Simulation summary

Ti3Sr2BaO9 (#164) by HSE06 → theoretical bandgap energy 3.26 eV
Ni3Cr (#47), +1% (001) biaxial strain by LDA → average volume per atom 10.2 Å3/atom
Sr2CaHf3O9 (Pm) by MACE-MPA-0 (machine-learned potential) → lowest zone-center optical phonon frequency (negative if imaginary) 43.22 cm-1
Ni4Pt3Mn (#123), -1% (001) biaxial strain by HSE12s (remark: not the ground state) → magnetic moment per atom 1.20 Bohr magnetons per atom
PtBaGe2 (#166), at the lattice parameters of BaNiGe2 by r2SCAN → ⟨d_NN⟩ 2.685 angstrom, ⟨d⟩ from the Pt site to its 6 NNs 2.506 angstrom
Co4MoTi3 (#166) by BEEF-vdW → theoretical bandgap energy 0.00 eV
AuRhCo (#129) by MACE-MPA-0 (machine-learned potential) → second-order elastic constant C44 51.81 GPa, isotropic Poisson ratio (VRH) 0.354, polycrystalline longitudinal sound velocity 4.211 km/s, polycrystalline transverse sound velocity 2.002 km/s, Θ_D (elastic) 273.8 K
Sn3Cd2ZnV (#12) by HSE12 (remark: not the ground state) → electronic density of states near the Fermi level (within about 0.2 eV) 0.335 states/eV per atom, spin polarization near the Fermi level -5.32 %, maximum site-projected spin moment 2.804 Bohr magnetons
pyrochlore-type lanthanum zirconate, -1% (001) biaxial strain by HISS → electron band mass 0.84 m₀
Sn2TaHf3 (#164) by PBEsol → average volume per atom 20.1 Å3/atom
Ge2SnSSe5 (Cm) by r2SCAN+D3(BJ) (remark: doubtful) → hole conductivity effective mass (directional harmonic mean) 0.409 m₀
PdNiPt8La2 (#187) by r2SCAN+rVV10 → electronic density of states near the Fermi level (within about 0.4 eV) 0.688 states/eV per atom
Bi4SnS7 (#8), uniaxial [100] strain of -4.5% by r2SCAN → average volume per atom 26.0 Å3/atom
Cs3RhF6 (C2/m) by mBJ (remark: doubtful) → electron band mass 2.58 m₀
cadmium selenide (CdSe) (#194) by PBEsol+SOC → electronic density of states near the Fermi level (within about 0.2 eV) 0.051 states/eV per atom
Ni2Co9Fe (#156) by PBEsol → bulk elastic modulus 234 GPa
Ni3PdPt3Fe7 (#99), at the lattice parameters of Fe7Co3PdNi3 by PBEsol → polycrystalline transverse sound velocity 3.244 km/s, Θ_D (elastic) 482.9 K
ordered In0.5Al0.25Ga0.25S (#1) by r2SCAN → formation enthalpy -0.82 eV atom⁻¹
Ga4AlP2As3 (Imm2), +1.2% biaxial strain in the (010) plane by r2SCAN → average volume per atom 22.1 Å3/atom
NiRh3 (#194) by r2SCAN → magnetic moment per atom 0.75 Bohr magnetons per atom
Ca4Cd2As2BiSb (#8), at the lattice parameters of Ca4Mg2As2BiSb by PBE0 → theoretical bandgap energy 1.66 eV
Al3Zn2NiY3 (#189) by vdW-DF2 → average volume per atom 20.7 Å3/atom
ZnFeSr2O6 (#225) by PBEsol → electronic density of states near the Fermi level (within about 0.2 eV) 0.453 states/eV per atom, spin polarization near the Fermi level -79.07 %
SnTiBa2S6 (#99), -1.6% (001) biaxial strain by r2SCAN → electronic density of states near the Fermi level (within about 0.2 eV) 0.179 states/eV per atom, ΔE vs. the undeformed cell 4.101 meV per atom, average of the two in-plane principal stresses (tension taken as positive) -1.576 GPa
As2S2Se (#166), -0.75% (0001) biaxial strain by rev-vdW-DF2 → average volume per atom 21.2 Å3/atom
SnZrPb2O6 (#6) by PBEsol (remark: without LO-TO splitting) → maximum zone-center phonon frequency (no LO-TO splitting) 713 cm-1
Pd12NiSn3 (P4/mmm) by PBEsol (remark: doubtful: the average over energy may be far from the value at the Fermi level itself, and can even change the other way) → electronic density of states near the Fermi level (within about 0.4 eV) 0.859 states/eV per atom
ordered Ge2.5Si0.5C2 (#160) by MS-PBEl (remark: doubtful: it includes the strain energy of another functional's geometry) → formation enthalpy 0.55 eV atom⁻¹
ordered Cd0.125Zn0.875O (#156) by MACE-MPA-0+D3(BJ) (machine-learned potential) → formation enthalpy -1.51 eV atom⁻¹
Cu7Pd3 (#12) by r2SCAN → cell length a 13.29 angstrom, b lattice parameter 3.742 angstrom, c 5.198 angstrom, ρ 10.09 g cm⁻³, ⟨d_NN⟩ 2.557 angstrom, conventional unit-cell parameter β 103.5 degrees
NaCl-type potassium bromide by DD-RSH-CAM → theoretical bandgap energy 7.64 eV; vs experiment: band gap 7.4 eV
In2GaAlN4 (Imm2), +2% biaxial strain in the (001) plane, other dimensions held by HSE06 → ⟨d_NN⟩ 1.986 angstrom, d_min(Al–first shell) 1.941 angstrom, longest Al bond length in the first coordination shell 1.958 angstrom